Within DFT (LDA), IrRhZnSn (space group F-43m) is found to have a calculated band gap of 0.0 eV.
intermetallic Ti4FeNi (space group Cmmm) was studied in r2SCAN-L, where its calculated band gap equals 0.0 eV.
Within DFT-PBEsol, intermetallic V3Mo3Al (0 1 0) (space group P-1) (11.3 Å film) is found to have a calculated band gap of 0.0 eV.
LuScV2O8 (space group I-4) was studied in sX-LDA, where its calculated band gap equals 4.1 eV.
Within HSE12, CaHe2ZrF6 (space group Fm-3m) is found to have a calculated band gap of 10.0 eV.
A two-dimensional structure of ordered Zr0.75Ti0.25Se2 (space group R-3m) (2 layers) was studied in HISS, where its calculated band gap equals 1.0 eV.
Within HISS, Ba2MgAu (space group R3m) is found to have a calculated band gap of 0.0 eV.
Ga2SnI6 (space group R3) was studied in HSE06+D3, where its calculated band gap equals 2.7 eV.
intermetallic Pd3In (1 0 0) (space group Pmmn) (6.9 Å film) was studied in DFT-HSE06, where its calculated band gap equals 0.0 eV.
Within DFT-PBEsol, Ga6AsN5 (space group P31m) is found to have a calculated band gap of 1.0 eV.
Within DFT-HSE06, intermetallic MgSc5Pt4 (space group P4/mmm) is found to have a calculated band gap of 0.0 eV.
Within HISS, the (1 1 0) surface of manganese cobalt oxide (MnCoO4) (space group Imma) (4.0 Å film) is found to have a calculated band gap of 2.2 eV.